According to r2SCAN+rVV10, the reaction Hf-O + H2S → Hf-SH + H-O of one molecule with one Hf-O bond in non-crystalline HfSiO₄ (at one 1.97 Å bond picked for a low product, with the attacked Hf bonded to 6 O, and the leaving O to 2 Hf at an angle of 107° to the bond, at the transition state) (remark: a learned potential made the glass; other bonds change too; the attacked bond doesn't fully break) has a partial-Hessian imaginary frequency (remaining host atoms fixed) of 988 1/cm, an interatomic distance from the attacked Hf center to the leaving-group O of 2.04 angstrom, a d(Hf–S) between the attacked atom and the S from the molecule of 3.43 angstrom, an interatomic distance between the reacting molecule's S and the migrating H of 1.63 angstrom and an O(leaving)–H(transferred) distance of 1.28 angstrom.
At the r2SCAN+rVV10 level, the reaction Ge-Ge + HCl → Ge-Cl + H-Ge of one molecule with one Ge-Ge bond in non-crystalline GeSe (at one 2.52 Å bond picked as typical, with the attacked Ge bonded to 4 Ge, and the leaving Ge to 2 Se and 2 Ge at angles of 85°, 114° and 120° to the bond, at the transition state) (remark: a learned potential made the glass; other bonds change too) shows a partial-Hessian imaginary frequency (remaining host atoms fixed) of 811 1/cm, a r(Ge_attacked···Ge_leaving) of 2.98 angstrom, a d(Ge–Cl) between the attacked atom and the Cl from the molecule of 3.11 angstrom, an interatomic distance between the reacting molecule's Cl and the migrating H of 1.77 angstrom and a Ge(leaving)–H(transferred) distance of 1.90 angstrom.
At the r2SCAN+rVV10 level, the reaction Si-O + H2 → Si-H + H-O of one molecule with one Si-O bond in non-crystalline Hf₂Si₂O₅N₂ (at one 1.59 Å bond picked as typical, with the attacked Si bonded to 2 O and 2 N, and the leaving O to 1 Si and 1 Hf at an angle of 171° to the bond, at the transition state) (remark: a learned potential made the glass; other bonds change too; the attacked bond doesn't fully break) shows a partial-Hessian imaginary frequency (remaining host atoms fixed) of 356 1/cm, an interatomic distance from the attacked Si center to the leaving-group O of 1.73 angstrom, a r(Si_attacked–H_mol) for the molecule's attacking atom of 1.71 angstrom, a distance d(H–H) between the molecule's attacking atom and the atom being transferred of 1.27 angstrom and an O(leaving)–H(transferred) distance of 1.07 angstrom.